First-principles data

rhombohedral Mg24 Ni1 Te32 Zn7 in R3m, rhombohedral was studied in r²SCAN+rVV10, where its bulk modulus equals 41 GPa.
orthorhombic Nb1 Rb3 Se2 Te2 in Pnma, orthorhombic was studied in r²SCAN+rVV10, where its bulk modulus equals 16 GPa.
Within r²SCAN, rhombohedral Al1 Gd2 Ru3 in R-3m, rhombohedral is found to have a bulk modulus of 137 GPa.
Within LDA, L10 TiGa is found to have a bulk modulus of 140 GPa.